Simulation summary

| Compound | Symmetry | Case | Functional | Remark | Result |
|---|---|---|---|---|---|
| LaSiI | P-3m1 | - | r2SCAN meta-GGA | - | rigidity modulus 8 GPa; E-modulus 21 GPa |
| Hf3LiB8 | P6/mmm | spin-orbit: if heavy | Ziman's formula (on r²SCAN's electron-phonon coupling, with PBEsol's spin-orbit correction) | - | phonon-limited TCR at room temperature 0.499 % per K |
| GeN | Cmc21 | - | r2SCAN meta-GGA | - | volumetric mass density 4.84 g cm⁻³; formation energy with respect to competing phases 95 meV/atom; cohesive energy per atom 4.38 eV atom⁻¹ |
| Tb5P2S3 | Immm | - | r²SCAN, from the optical spectrum | - | intraband plasma frequency 5.35 eV |
| Ge7Si | P-43m | - | r²SCANh | - | calculated energy band gap 0.92 eV |
| NH4In4I5 | P-4 | - | r²SCAN+rVV10 | - | net magnetization 0.00 μB per atom |
| V2O5 | P42/m | - | r²SCAN+U | - | rigidity modulus 47 GPa; E-modulus 116 GPa |
| Au3NiO6 | C2/c | temperature: 300, grain: 50 | Boltzmann equation in r²SCAN+U | without scattering by spins | r2SCAN+U BTE lattice thermal conductivity κ_lat at room temperature, averaged over x, y and z 16.66 W/m-K; lattice thermal conductivity along the least conductive direction at room temperature (BTE, r2SCAN+U) 15.14 W/m-K; r2SCAN+U Boltzmann-transport phonon thermal conductivity anisotropy factor (highest/lowest direction) at room temperature 1.19; mean phonon thermal conductivity κph at room temperature and 50 nm grain size calculated using r2SCAN with a Hubbard U correction 5.8 W/m-K |
| SnZn2S4 | I-4 | - | r²SCANh | without LO-TO splitting | highest-frequency Γ mode without LO–TO splitting 365 1/cm |
| VGa3O7 | R3m | - | r2SCAN meta-GGA | - | K0 153 GPa |
| Rh5Ga3O12 | R3 | temperature: 300, mass of: Ga, mass: 102.9 | Boltzmann equation in r²SCAN, with Ga's mass set to 102.9 | - | off-diagonal share of the phonon thermal conductivity at room temperature from r2SCAN Boltzmann transport with one atomic species assigned a different mass 1.42 %; four-phonon contribution to the total scattering rate of heat-carrying phonons at room temperature with one element's mass modified (BTE, r2SCAN) 4.1 %; Λ50 at room temperature (phonon BTE, r2SCAN, mass of one element changed) 155.8 nm; κL along a at room temperature (BTE, r2SCAN, one element's mass modified) 21.56 W/m-K; κl,b (300 K, BTE, r2SCAN, mass substitution on one element) 21.56 W/m-K; lattice thermal conductivity along the c axis at room temperature (BTE, r2SCAN, one element's mass modified) 21.81 W/m-K |
| Sc2CuLiO2Se2 | P-4m2 | - | HSEsol | - | calculated direct band gap 2.83 eV; volumetric mass density 5.06 g cm⁻³; formation energy with respect to competing phases 73 meV/atom |
| ZnMgSb4 | P41 | - | HSE06 hybrid DFT | - | calculated energy band gap 1.36 eV |
| NaSiB6 | Cmcm | - | HSE06 hybrid DFT | - | calculated energy band gap 2.92 eV |
| GaZnGeN3 (10-2) | P21 | - | r2SCAN meta-GGA | may be polar | surface energy σ 1.75 J m⁻² |
| AlNb3Ti4 (211) | Im-3m | - | r2SCAN meta-GGA | - | surface energy σ 2.21 J m⁻² |
| VBO4 | C2221 | - | r²SCAN+U | - | volumetric mass density 2.55 g cm⁻³; formation energy with respect to competing phases 21 meV/atom |
| HgMg3Te4 | I-42m | - | r²SCAN+rVV10 | - | net magnetization 0.00 μB per atom |
| Pd4SbAs3 | P-6m2 | (11-21) surface | DFT (PBEsol) | - | surface energy σ 0.75 J m⁻² |
| MnGe3O8 | Cmmm | - | HSE06 hybrid DFT | - | net magnetization 0.00 μB per atom |
| Mg3Y4Li | Pmmm | start: r²SCAN | G0W0 from r²SCAN | - | inelastic lifetime τ of 2 eV electrons in the G0W0 approximation 3.4 fs; inelastic mean free path (IMFP) of 2 eV electrons from G₀W₀ 1.1 nm; inelastic lifetime τ of 2 eV holes in the G0W0 approximation 1.7 fs; hole IMFP at 2 eV (G0W0) 0.8 nm; inelastic mean free path (IMFP) of 5 eV electrons from G₀W₀ 0.3 nm |
| Bi2SnNa3 | Fmm2 | - | r²SCAN+rVV10 | - | cell volume per atom 27.4 Å³ per atom |
| Fe15Ta4Ti4Si9 | F-43m | - | r2SCAN meta-GGA | - | cell volume per atom 12.1 Å³ per atom |
| La3SrTe4 | Pm-3m | - | DFT (PBEsol) | - | cell volume per atom 33.1 Å³ per atom |